DFT results

AsLi<sub>4</sub>P<sub>3</sub>Zn<sub>4</sub> (Cm); r2SCAN+D3(BJ)-ATM; formation energy -0.6 eV/atom
Ag<sub>3</sub>Zn (Pm-3m); rMS-RPBEl; formation energy 0.0 eV/atom
AsMgNa (F-43m); WC; formation energy -0.6 eV/atom
Bi<sub>3</sub>Fe<sub>2</sub>Pd<sub>2</sub>SbZr<sub>4</sub> (C2); DFT-r2SCAN; formation energy -0.5 eV/atom
Pt<sub>2</sub>S<sub>2</sub>Se<sub>4</sub>Sn (Cm); optB88-vdW; formation energy -0.4 eV/atom
SrZn<sub>2</sub> (I4<sub>1</sub>/amd); DFT-HSE06; formation energy -0.2 eV/atom
Ag<sub>2</sub>CdSSe<sub>3</sub>Sn (Cm); PET-OMAD-S (machine-learned potential); formation energy -0.3 eV/atom
Cl<sub>6</sub>Cs<sub>3</sub>In (R-3); PET-OMAD-S (machine-learned potential); formation energy -1.7 eV/atom
Ce3Ni2O6 (I4/mmm); DFT-r2SCAN (remark: doubtful); formation energy -2.8 eV/atom
SrMg2PtGe (I4mm); DFT (LDA); formation energy -0.7 eV/atom
BaGa<sub>2</sub>Pd<sub>2</sub>Sc (P-3m1); DFT-r2SCAN; formation energy -0.8 eV/atom
V3Co4Zn (R-3m); r2SCAN+rVV10; formation energy -0.2 eV/atom